crystal & symmetry & system & functional & remark & E_vac − E_VBM [eV] \\
\hline
Ga3AlN2As2(010) surface & No. 8 & 7.1 Å thick & r2SCAN & - & 5.14 \\
In5NP2Sb2(11-20) surface & No. 160 & 4.2 Å thick & HSEsol & doubtful: this k-mesh is coarse for a metal & 5.65 \\
Yb2OS2(010) surface & No. 14 & 13.4 Å thick & HSE06 & 4f levels left out & 6.44 \\
GeTe & - & Se substituting for Te in a sheet, 11.1% Se & LDA & - & 5.48 \\
Sb2AsS2 & C2/m & sheet, 1 layer & LDA & - & 4.59 \\
AcOCl & P4/nmm & (100) surface, 4.2 Å film & HSE06 & - & 7.50 \\
Cs3Ag2Cl3Br2(100) surface & No. 139 & 10.2 Å thick & PBEsol & - & 4.98 \\
In3Al2N2P3(010) surface & No. 44 & 7.7 Å thick & PBEsol & - & 4.82 \\
stannite CuZn2InS4(100) surface & No. 121 & 10.8 Å thick & PBEsol & - & 5.10 \\
MgCdZn3Te5 & - & (010) film, about 9 Å thick (on the ordered crystal's own axes) & HSE06 & - & 5.85 \\
RhSnTe & P21/c & (110) surface, 8.8 Å film & HISS+SOC & doubtful & 5.19 \\
Sr2ZnPAs & P21/m & (100) surface, 14.1 Å film & SOGGA & - & 2.94 \\
lithium hexafluoroplumbate(IV) & No. 162 & (11-20) facet, 5.0 Å thick & HISS & - & 11.23 \\
CdHg3ZnTe5(11-20) surface & No. 160 & 4.5 Å thick & PBEsol & - & 5.13 \\
Rb2ZnAsH(010) surface & No. 11 & 8.4 Å thick & LDA & - & 2.67 \\
aluminium oxide(110) surface & No. 15 & 9.3 Å thick & PBEsol & - & 7.74 \\